Simulation summary

- rubidium cerium indium bromide (Rb2CeInBr6) [P2_1/c, monoclinic]: r2SCAN+U convex hull distance ΔE_hull 31 meV atom⁻¹, density 3.80 g/cc
- C9H7AgN2 [P2_1, monoclinic]: r2SCAN+rVV10 convex hull distance ΔE_hull 214 meV atom⁻¹, cohesive energy per atom 5.14 eV/atom, density 2.12 g/cc